First-principles data

1. RbAg2FeV2O8 in P-3: r²SCAN calculated Eg^dir 1.75 eV
2. cubic CaSiO3 perovskite in Pm-3m, cubic: r²SCAN theoretical density 4.24 g/cm3, formation energy with respect to competing phases 195 meV atom⁻¹, cohesion energy 6.14 eV atom⁻¹; vs experiment: density = 4.2 g/cm³ (cubic perovskite, 298 K)
3. TaOF3 in Cmcm, orthorhombic: r2SCAN+rVV10 theoretical density 6.60 g/cm3, formation energy with respect to competing phases -46 meV atom⁻¹, cohesion energy 6.21 eV atom⁻¹
4. PuNi2Ge2 in I4/mmm, tetragonal: r²SCAN maximum magnetic moment on an individual atom 4.94 Bohr magnetons, magnetisation μ0M 0.00 T, absolute DOS spin polarization at EF 0.0 %, lowest energy among non-FM spin configurations, referenced to FM -13 meV per magnetic atom
5. PdSeS in P21/c, monoclinic: vdW-DF3-opt2 calculated electronic band gap 0.20 eV; vs experiment: PdSeS (PdS2 type): band gap = 0.65 eV
6. SrCaV2O6 in Fm-3m: r²SCAN theoretical density 4.90 g/cm3, formation energy with respect to competing phases 20 meV atom⁻¹, cohesion energy 6.04 eV atom⁻¹, total density of states (TDOS) at EF 0.22 per eV per atom
7. LiMnVCl6 in Pnn2: r2SCAN+U theoretical density 2.82 g/cm3, formation energy with respect to competing phases 29 meV atom⁻¹
8. LaGd3Mg2Ni3 in Amm2, orthorhombic: r²SCAN maximum magnetic moment on an individual atom 7.13 Bohr magnetons, magnetisation μ0M 0.42 T, absolute DOS spin polarization at EF 0.0 %, lowest energy among non-FM spin configurations, referenced to FM -6.6 meV per magnetic atom
9. BOF in I4mm, tetragonal: r2SCAN0 calculated electronic band gap 10.10 eV
10. MnPt2Cu in P4/mmm, tetragonal: r²SCAN E_f -0.47 eV atom⁻¹
11. α-MnO(OH): r2SCAN+rVV10 maximum magnetic moment on an individual atom 3.20 Bohr magnetons, magnetisation μ0M 0.00 T, lowest energy among non-FM spin configurations, referenced to FM -66 meV per magnetic atom
12. LiTa2S4 in P-3m1: r²SCAN atomic volume 17.7 Å3/atom
13. ZnTeO4 in I-4: r²SCAN magnetization M 0.00 μ_B/atom
14. NaTi2Cl6 in C2/m, monoclinic: r2SCAN+U+rVV10 (remark: the magnetic order is undecided) magnetization M 0.33 μ_B/atom
15. ordered Rb0.5K1.5S in Pn-3m, cubic: r²SCAN E_f -1.24 eV atom⁻¹
16. LiLaMn2O6 in Pmc21, orthorhombic: r²SCAN magnetization M 0.00 μ_B/atom